| Crystal | Symmetry | System | Functional | Average volume per atom [Å^3/atom] |
|---|---|---|---|---|
| monoclinic Ba$_{2}$HfO$_{12}$Sc$_{4}$Zr | Pm | P = 16 GPa | optB88-vdW | 11.8 |